At the DFT-PBEsol level, CrCu5 (space group Cmmm) (remark: not the ground state; without LO-TO splitting) shows a highest zone-center phonon of 269 cm-1.
At the HISS level, PdInNiSn2 (space group P3m1) (on the lattice of PdAuNiSn2) shows a density of states within about 0.2 eV of the Fermi level of 0.305 states/eV per atom.
At the DSH level, SnZrF6 (space group Fm-3m) shows a calculated band gap of 8.09 eV.
At the MACE-MPA-0+D3(BJ) (machine-learned potential) level, Te3Se5O18 (space group R3) shows a bulk modulus of 44 GPa.
According to DFT-PBEsol, Cs2PdS2 (space group Immm) has a calculated smallest direct gap of 1.438 eV.
According to r2SCAN+D4, RbKAgSb (space group Ama2) (remark: doubtful: it includes the strain energy of another functional's geometry) has an energy of mixing from Rb2AgSb and K2AgSb in the Cmcm structure of 5.633 meV/atom.
According to DFT (LDA), Cu2ZnGeS2Se2 (space group Fmm2) has a volume of 19.2 Å³/atom.
According to WC, BaMoS4 (space group I41/a) has a calculated smallest direct gap of 1.118 eV.
At the DFT-HSE06 level, BaNiSnGe2 (space group I4mm) shows a volume of 21.9 Å³/atom.
According to DFT-r2SCAN, CsRb2MnO4 (space group I-4) (on the lattice of CsRb2ReO4) has a magnetic moment of 0.25 μB/atom.
At the HSE06+D3(BJ) level, HfPt3S8 (space group P-3m1) (on the lattice of TiPt3S8) shows a calculated smallest direct gap of 1.550 eV.
According to MACE-MPA-0 (machine-learned potential), Ir2SbAsSe2 (space group P2_1) has a shear modulus (Hill average) of 81.38 GPa, a Young's modulus (Hill average) of 207.2 GPa, a highest zone-centre vibration of the computed cell of 245.9 cm⁻¹, an energy of mixing from IrSbSe and IrAsSe in the P213 structure of 32.73 meV/atom, a Poisson's ratio (Hill average) of 0.273 and a longitudinal speed of sound in a polycrystal of 4.956 km/s.
At the DFT-PBEsol level, HfMoNiSi2 (space group I-4m2) shows a formation energy of -0.47 eV/atom.
At the TM level, Cr3SnGe2 (space group P6/mmm) shows a formation energy of 0.03 eV/atom.
At the r2SCAN+SOC level, V3Mo3Ge2Si (space group P-62m) (on the lattice of Ti3Mo3Ge2Si) shows a density of states within about 0.2 eV of the Fermi level of 0.508 states/eV per atom.
According to DFT-PBEsol, chalcopyrite CdGeP2 (space group I-42d) has an elastic constant C44 of 49.50 GPa, a highest zone-centre vibration of the computed cell of 377.1 cm⁻¹, a Poisson's ratio (Hill average) of 0.284, a longitudinal speed of sound in a polycrystal of 5.151 km/s, a transverse speed of sound in a polycrystal of 2.827 km/s and an elastic Debye temperature of 334.0 K. In the lab, CdGeP2 (I-42d) shows a Debye temperature of 340 K (chalcopyrite, calorimetric, 0 K value, low-temperature specific heat).
According to DFT-r2SCAN, BaSnZnSb2 (space group Cmc21) (at 2 GPa) has a longest distance from Sn to its first shell of neighbours of 2.981 Å and a change in volume of -5.119 %.
According to DFT-PBEsol, ScZrRuCo (space group P4mm) (+2.4% biaxial strain in the (100) plane, other dimensions held) has a lowest optical phonon at the zone centre (negative if imaginary) of 109.7 cm⁻¹.
At the DFT-r2SCAN level, aluminum (Al) (space group Fm-3m) (+1.12% shear strain between [001] and [110]) shows an electron-phonon coupling constant λ of 0.384 and an electrons' mean free path at 300 K of 26.54 nm. As measured, unstrained Al (Fm-3m) has an electron–phonon coupling constant of 0.4 (approximate).
At the DFT-HSE06 level, ZnY2F8 (space group C2/m) shows a density of 4.461 g/cm³, a mean distance to the nearest neighbour of 2.075 Å, a lattice constant a of 9.435 Å, a lattice constant b of 7.053 Å, a lattice constant c of 4.644 Å and a β of the conventional cell of 107.8 °.
At the r2SCAN+D3(BJ)-ATM+SOC level, TiTa4Mo (space group C2/m) shows a volume of 17.3 Å³/atom.
According to rVV10, Sn2OFBr (space group Cmme) (remark: doubtful: the cell's symmetry or starting geometry may have kept it from a lower structure) has a calculated smallest direct gap of 1.873 eV.
According to DFT-HSE06, SrLa (space group P-3m1) has a volume of 46.8 Å³/atom.
According to MACE-MPA-0 (machine-learned potential), InGaB2As3Sb (space group Cm) (remark: without LO-TO splitting) has a highest zone-center phonon of 386 cm-1.
At the DFT-PBEsol level, BaInAlTe4 (space group P4/nbm) (remark: doubtful) shows a mean electronic relative permittivity of 8.367 and a long-wavelength refractive index (mean over directions) of 2.893.
At the r2SCAN+rVV10 level, TiRu7 (space group Fm-3m) (remark: doubtful) shows a density of states within about 0.2 eV of the Fermi level of 1.038 states/eV per atom.
According to PBEsol+D3, GaAl2PAs2 (space group P3m1) (+2.4% biaxial strain in the (0001) plane) has an energy relative to the unstrained cell of 12.93 meV/atom and a mean in-plane stress, positive in tension of 3.847 GPa.
At the optB88-vdW level, LiZn2AlSe4 (space group I-4) shows a bulk modulus of 49 GPa.
At the MS-B86bl level, Pb4Te2Br3Cl (space group Cm) (remark: doubtful: it includes the strain energy of another functional's geometry) shows an energy of mixing from Pb2TeBr2 and Pb2TeCl2 in the R-3m structure of -0.501 meV/atom.
According to rVV10, Cu2TiCl6 (space group R3) (remark: without LO-TO splitting) has a highest zone-center phonon of 310 cm-1.
According to r2SCAN+D3(BJ), PdSiS4 (space group C2/m) has a formation energy of -0.58 eV/atom.
According to PBE0-1/3, Mg2SiGeO6 (space group C2/m) has a calculated band gap of 7.26 eV.